Calculated properties

## HfNTi [Cmmm, orthorhombic], neutral nitrogen vacancy defect (next to 2 Hf and 4 Ti), pure-element reservoirs, 24-atom supercell
GGA-PBE results
formation enthalpy: 4.0 eV

## AlAs3GaIn [Cm, monoclinic], neutral arsenic vacancy defect (next to 2 Al and 2 In), pure-element reservoirs, 36-atom supercell
BLYP results
remark: doubtful: it includes the strain energy of another functional's geometry
formation enthalpy: 1.8 eV

## gold, (111)-cut slab, thickness ≈ 12 Å
GGA-PBE results
density of states within about 0.2 eV of the Fermi energy: 0.291 states/eV per atom

## rutile SnO2 [P42/mnm]
GGA-PBEsol results
formation energy per atom: -1.8 eV/atom
lab value: formation enthalpy -138.8 kcal/mol, or -2.006 eV/atom (rutile)